Simulation summary

Compound	Symmetry	System	Method	Remark	Result
gas-phase reaction MoO2Br2 → MoOBr2 + O	-	-	a collision-limit estimate on ωB97M(2)//PBE0-D3(BJ) with Lindemann falloff	not checked against measurements	log10 of an upper bound on the rate constant in s⁻¹ at 300 °C, in 100 Pa of N2 -37.6
Si(100)-(2×1), with one H on each dimer atom	-	etch step (*Si)2(*SiH)SiH + Br2(g) → (*Si)2SiHBr + *SiHBr (Br2 breaking the Si-Si dimer bond), 1.18 nm² cell	r2SCAN+rVV10	this method missed its lab check on barriers; a lower path may exist	intrinsic barrier from the adsorbed state 0.41 eV; ΔE_TS (relative to the separated reactants) 0.04 eV; transition-state energy relative to the final state, E_TS − E_FS 2.70 eV; E_a,overall (largest rise from any state to a later one) 0.41 eV
gas-phase reaction Ga(OtBu) → Ga(OH) + Me2C=CH2	-	-	transition-state theory on r2SCAN-D4//PBE0-D3(BJ)	not checked against measurements	log10 of the HPL rate constant k∞ in s⁻¹ at 200 °C -12.5; log10 of the HPL rate constant k∞ in s⁻¹ at 300 °C -7.9; log10 of the HPL rate constant k∞ in s⁻¹ at 400 °C -4.7
Σ7 (21-30)[0001] symmetric tilt grain boundary in hcp Zr	-	-	r2SCAN	this method missed its lab check; a lower structure may exist; may depend on the cell's size	γ_GB 0.507 J m-2; excess volume divided by interface area, δV 0.01 Å
amorphous oxide with a metal composition of In:Ga:Zn = 1:3:2	-	Ga atom (with a share of the trapped electrons; neighbours O at 1.90, 1.91 and 1.96 Å; nearest metal Zn at 2.43 Å; 1.75 Å from the defect) at an O vacancy holding one H (charge -1; as H on metal; the missing O was bonded to 2 Ga and 1 Zn; nearest metals Zn at 1.2 Å, Ga at 1.8 Å, Ga at 2.2 Å, Zn at 3.1 Å and Zn at 3.6 Å)	HSE06 ΔSCF on r2SCAN geometries	not checked against measurements; a learned potential made the glass; metals trap two of the electrons, and in HSE06 such forms are almost never as stable as charge +1; includes a lasting rearrangement of the glass; without the cell's charged background, about 0.2 eV higher per unit of positive charge	Ga 2p BE shift vs. mean Ga BE of the defect-free film -0.51 eV
tetragonal lead(II) titanate	#99	P_i center	DD-RSH-CAM	a lower state may be missing; a further charge may be stable; this method missed its lab check	maximum stable charge state 5 e; lower end of the stable charge-state range -1 e
OH adsorbed on amorphous SiO2 with 4.1 Si-CH3 per nm²	-	coverage 0.69 per nm², intact	rev-vdW-DF2//r2SCAN+rVV10	not checked against measurements; one small patch, and a learned potential made the glass; at best metastable, as a reacted form is lower in r2SCAN+rVV10; a bond of the surface opens	adsorption energy (negative if bound) -1.48 eV
monoclinic zirconium(IV) oxide	#14	H_i–H_i pair, charge -1, spin 1/2, about C1 symmetry, nucleus: Zr with 7 O at 2.06 to 2.28 Å, 3.32 Å from the atom with the most spin	PBEsol on HSE06 geometries	hardly checked against measurements for such a metal; this charge is never the stable one; much of the isotropic part may be the PAW potential's error; the isotropic part is numerically unsure by about 3 MHz; the orbital term is left out, and may be large; the isotropic part lacks core polarization	isotropic hyperfine parameter a for zirconium-91 6.82 MHz
the intermediate in the aqueous cleavage of the Si-O bond of Si(OH)2(O⁻)-OSiH3 (a cluster model of SiO2 in an alkali) by F⁻	-	3 further explicit waters, etchant at 1 mol/L, associative path; at this point: adduct	B3LYP-D4/C-PCM	continuum solvation is poor at so high a charge	Si-O bond distance (bond to the leaving group) 1.770 Å; new Si–F bond length 1.829 Å; new bond–leaving group bond angle 171 deg
SiCl4 adsorbed on the hydroxylated anatase TiO2 (001) surface (4.7 terminal OH nm⁻²)	-	adsorbed without dissociation, 0.78/nm²	RPA@PBEsol//r2SCAN+rVV10	not checked against measurements; the real surface's reconstruction is left out	adsorption energy (negative if bound) -0.54 eV
a-Al2O3 with a surface OH coverage of 7.2 per nm²	-	reaction Mo(cht)(CO)3 → Mo(cht)(CO)2* + CO (Mo(cht)(CO)3 = tricarbonyl(cycloheptatriene)molybdenum) at a full inhibitor layer of (dimethylamino)trimethylsilane (bound by SiMe3(NMe2) + H* → SiC3H9* + C2H7N; 2.7 per nm²), supercell area of 1.11 nm²	r2SCAN+rVV10	a spectator ligand has slipped on or left its metal; one patch of a glass that a learned potential made; the slab has a lower form	Mo–O distance between the reacting atoms in the transition state 2.55 Å; Mo–C distance between the reacting atoms in the transition state 3.02 Å
zinc-blende GaP	F-43m	Sb on P's site, neutral	HSE06 (partly with r2SCAN force constants) + T-matrix and Boltzmann transport	the same calculation in r2SCAN missed its lab check	defect concentration giving Δκ_L/κ_L,0 = −10% at 300 K 1.9e+18 cm⁻³; defect concentration giving Δκ_L/κ_L,0 = −50% at 300 K 4.3e+19 cm⁻³
amorphous oxide with a metal composition of In:Ga:Zn = 2:2:1	-	O atom (bonded to 1 In, 1 Ga and 1 Zn at 1.89 to 2.05 Å), defect-free quenched configuration #8	HSE06 on r2SCAN geometries	such values missed their lab check; a learned potential made the glass	C_Q(¹⁷O) 4.37 MHz
aluminium nitride	#186	Al-site Ga at an a-type TED, Burgers vector 1/3⟨11-20⟩, line along [0001], glide plane (1-100), core structure: 4 ring, one defect per 10.0 Å of line	HSE06 on r2SCAN geometries	the same calculation in r2SCAN missed its lab check in Si; the clean core has a lower form, which was corrected for; the core shifts or is rebuilt, so it depends on the defects' spacing	binding energy to the dislocation in charge state 0 (positive = attractive) 0.40 eV
zinc-blende AlP	F-43m	Co on Al's site, charge -1, 3 unpaired electrons, no free-carrier scattering, 1e20 defects/cm³	HSE06 (partly with r2SCAN force constants) + T-matrix and Boltzmann transport	the same calculation in r2SCAN missed its lab check on dopants that give free carriers; the defect's scattering is probably a little low; leaves out scattering by the defect's spin or reorientation	κ_lat at 300 K with boundary scattering (L = 20 nm) 11.6 W/mK; κ_lat at 300 K with boundary scattering (L = 100 nm) 24.6 W/mK; κ_lat at 300 K with boundary scattering (L = 1000 nm) 44.1 W/mK
removal of one chlorine atom from an isolated RhCl(OH) molecule to leave Rh(OH)	-	-	B2GP-PLYP-D3(BJ)//ωB97X-D3(BJ)	not checked against measurements	bond dissociation energy D_0 3.46 eV
reaction of adsorbed acac with adsorbed O to give adsorbed CH3C(O)CHC(CH2)O and OH on Mo(111)	-	acac: acetylacetonate	optB88-vdW//rev-vdW-DF2	the same calculation in rev-vdW-DF2 missed its lab check	transition-state energy relative to the separately adsorbed reactants 0.84 eV
bixbyite diindium trioxide	-	S_O center, net magnetization 0 μB (q = +2), 1 μB (q = +1)	r2SCAN	one charge is never the lowest (negative U); this method missed its lab check	charge-state transition level (2+/+) referenced to the VBM 1.09 eV; charge-state transition level (2+/+) under the CBM 0.58 eV
beta-trisilicon tetranitride	#176	Pd_i center	DD-RSH-CAM	a lower state may be missing; this method missed its lab check on levels	zero-phonon line for electron capture in charge state +1 4.26 eV; reorganization energy for electron capture by the q = +1 defect 1.01 eV; average vibrational quantum for electron capture by a centre of charge +1 70 meV; classical NMP barrier (e⁻ capture, initial charge state +1) 2.63 eV; vertical emission energy for radiative electron capture by the +1 state 3.25 eV; full width at half maximum of the emission band at 300 K for electron capture at charge +1 0.67 eV
adsorbed cyclo-CH(O)CH2CH2CHCHCH on the (10-15) surface of ruthenium	-	-	RPBE//rev-vdW-DF2	the same calculation in rev-vdW-DF2 missed its lab check	formation energy (gas-phase references: H2O, CH4, H2) 6.77 eV
gas-phase dissociative ionization e⁻ + Si(CH2tBu)(OMe)3 → Si(OMe)3⁺ + CH2tBu + 2 e⁻	-	-	PBE0-D3(BJ)//ωB97X-D3(BJ)	not checked against measurements	0 K thermochemical threshold energy 10.02 eV
ZnInGaO4	R3m	Si on In's site	HSE06 + a hydrogenic model with r2SCAN's band mass	the host's gap may be too narrow; this method missed its lab check	charge-state transition level (+/0) referenced to the VBM 3.01 eV; charge-state transition level (+/0) under the CBM 0.03 eV
reactant complex of the gas-phase reaction Hf(CH3)2Cp2 + Si(OH)(OSiH3)3 → Hf(CH3)Cp2(OH) + Si(CH3)(OSiH3)3	-	singlet; second reactant: a molecular model of a lone silanol; surface modeled: silica	PW6B95-D3(BJ)//ωB97X-D3(BJ)	not checked against measurements	H − H(separated reactants) at 298 K -33.4 kJ/mol
reaction of HCl with Hf(OH)3–OHf(OH)3 (model compound for HfO2) that cleaves the Hf–O linkage in aqueous solution	-	with 3 extra waters treated explicitly, 1 mol L⁻¹ preassembled etchant, metal first coordinates the incoming group	ωB97M-V/C-PCM//B3LYP-D4	this method missed its lab check; the metal has fewer neighbors than in many solids, so may react far more easily than its film; the metal may hold too few waters; ωB97M-V's barriers on metals are below measured ones; forms with a further bridge, which can be much lower, were left out	ΔG‡ at 25 °C (maximum rise in G from the reactants or any prior minimum) 61.7 kJ/mol; log₁₀(k_TST/s⁻¹) per bond (25 °C, [preassociated etchant] = 1 M) 2.0